First-principles data

According to rev-vdW-DF2, SiH2I2 adsorbed on Si-terminated tetragonal MoSi2(112) precovered with 3.6 (Cp) per nm² (1.65 nm² surface supercell) (remark: this method missed its lab check on clean surfaces; the search may have missed a lower arrangement of the layer; the clean surface's cell may differ in width) has a change in adsorption energy from the clean surface (positive if weaker) of 0.23 eV. At the rev-vdW-DF2 level, HCO on PF3-precovered Ru(0001) (2.9 PF3/nm²) (1.02 nm² surface supercell) (remark: this method missed its lab check on clean surfaces; an adsorbed state may be short-lived) shows a change in adsorption energy from the clean surface (positive if weaker) of 0.00 eV. At the rev-vdW-DF2 level, MoO2(acac)2 adsorbed on Mo(321) precovered with 5.4 Si per nm² (1.67 nm² cell, acac: acetylacetonate) (remark: this method missed its lab check on clean surfaces; an adsorbed state may be short-lived; the clean surface was searched harder than the layer; it binds differently on the clean surface) shows a change in adsorption energy from the clean surface (positive if weaker) of 3.15 eV. According to r2SCAN+rVV10//rev-vdW-DF2, SiCl4* on Si-precovered Ni-terminated δ-Ni2Si(100) (cell axes ordered b < a < c, 13.4 Si per nm²) (1.05 nm² surface supercell) (remark: the same calculation in rev-vdW-DF2 missed its lab check on clean surfaces; it binds differently on the clean surface) has a change in adsorption energy from the clean surface (positive if weaker) of 0.70 eV. At the r2SCAN+rVV10//rev-vdW-DF2 level, Cu(P(CH3)3)(acac) adsorbed on Al-terminated θ-CuAl2(001) precovered with 16.4 H per nm² (1.83 nm² cell, acac: acetylacetonate) (remark: the same calculation in rev-vdW-DF2 missed its lab check on clean surfaces; the surface itself rearranges; a bond is so stretched that an adsorbate may be little more than its pieces; the layer rearranges into a higher form than its reference, and a lower one may exist; an adsorbed state may be short-lived; it may split as it lands; may include a further rebuilding of the surface; the clean surface was searched harder than the layer) shows a change in adsorption energy from the clean surface (positive if weaker) of 1.16 eV. At the rev-vdW-DF2 level, adsorbed N atom on the (111) surface of Rh precovered with 1.3 CF3C(O)CHC(O)CF3 per nm² (1.57 nm² cell, hfac: hexafluoroacetylacetonate) (remark: this method missed its lab check on clean surfaces; the clean surface's cell may differ in width) shows a change in adsorption energy from the clean surface (positive if weaker) of 0.04 eV. At the optB88-vdW//rev-vdW-DF2 level, SiH3 adsorbed on Si-terminated CoSi2(111) precovered with 2.7 (Cp) per nm² (1.49 nm² cell) (remark: the same calculation in rev-vdW-DF2 missed its lab check on clean surfaces; the search may have missed a lower arrangement of the layer; the clean surface's cell may differ in width) shows a change in adsorption energy from the clean surface (positive if weaker) of 0.09 eV. At the optB88-vdW//rev-vdW-DF2 level, atomic Si adsorbed on Si-terminated C54-TiSi2(111) precovered with 8.8 Si per nm² (1.82 nm² surface supercell) (remark: the same calculation in rev-vdW-DF2 missed its lab check on clean surfaces; the surface itself rearranges; the search may have missed a lower arrangement of the layer; the clean surface's cell may differ in width) shows a change in adsorption energy from the clean surface (positive if weaker) of -0.13 eV. At the r2SCAN+rVV10//rev-vdW-DF2 level, Al(CH3CH(CH2)CH3)3 adsorbed on Al-terminated RuAl(100) precovered with 13.6 O per nm² (1.61 nm² surface supercell) (remark: the same calculation in rev-vdW-DF2 missed its lab check on clean surfaces; the surface itself rearranges; the layer rearranges into a lower form than its reference; an adsorbed state may be short-lived; the search may have missed a lower arrangement of the layer; may include a further rebuilding of the surface; the clean surface was searched harder than the layer; it binds differently on the clean surface) shows a change in adsorption energy from the clean surface (positive if weaker) of 0.06 eV. At the r2SCAN+rVV10//rev-vdW-DF2 level, NbCl5 adsorbed on Si-terminated NbSi2(10-12) precovered with 7.8 Cl per nm² (1.53 nm² surface supercell) (remark: the same calculation in rev-vdW-DF2 missed its lab check on clean surfaces; the surface itself rearranges; it may split as it lands; the layer has a lower arrangement that the search missed; the clean surface was searched harder than the layer; it binds differently on the clean surface) shows a change in adsorption energy from the clean surface (positive if weaker) of 2.18 eV. At the optB88-vdW//rev-vdW-DF2 level, SiH2CH3 on the Si-terminated (112) surface of tetragonal WSi2 bearing 4.0 N(CH3)2 species per nm² (1.24 nm² surface supercell) (remark: the same calculation in rev-vdW-DF2 missed its lab check on clean surfaces; an adsorbed state may be short-lived) shows a change in adsorption energy from the clean surface (positive if weaker) of 0.48 eV. At the rev-vdW-DF2 level, Al(CH3)3 adsorbed on Al-terminated γ-TiAl(110) precovered with 4.4 N(CH3)2 per nm² (1.37 nm² cell) (remark: this method missed its lab check on clean surfaces; an adsorbed state may be short-lived; it may split as it lands; it binds differently on the clean surface) shows a change in adsorption energy from the clean surface (positive if weaker) of 0.54 eV. According to r2SCAN+rVV10//rev-vdW-DF2, IrCl(CO)3 adsorbed on Ir(111) precovered with 7.8 O per nm² (1.03 nm² cell) (remark: the same calculation in rev-vdW-DF2 missed its lab check on clean surfaces; it may split as it lands) has a change in adsorption energy from the clean surface (positive if weaker) of 1.43 eV. At the rev-vdW-DF2 level, MoOCl2 on Si-precovered (17.7 nm⁻²), Si-terminated Mo3Si(110) (1.35 nm² surface supercell) (remark: this method missed its lab check on clean surfaces; an adsorbed state may be short-lived; the search may have missed a lower arrangement of the layer) shows a change in adsorption energy from the clean surface (positive if weaker) of 0.43 eV. According to r2SCAN+rVV10//rev-vdW-DF2, SiH3SiHSiH3 adsorbed on Ni/Si-terminated NiSi(111) precovered with 0.6 iPr-dad per nm² (1.54 nm² cell, iPr-dad: 1,4-diisopropyl-1,4-diazabutadiene) (remark: the same calculation in rev-vdW-DF2 missed its lab check on clean surfaces; the clean surface's cell may differ in width) has a change in adsorption energy from the clean surface (positive if weaker) of -0.03 eV. At the RPBE//rev-vdW-DF2 level, H2 on P-precovered (6.2 P/nm²) Ru/Si-terminated CsCl-type RuSi(110) (0.97 nm² surface supercell) (remark: the same calculation in rev-vdW-DF2 missed its lab check on clean surfaces; it binds differently on the clean surface) shows a change in adsorption energy from the clean surface (positive if weaker) of 0.17 eV.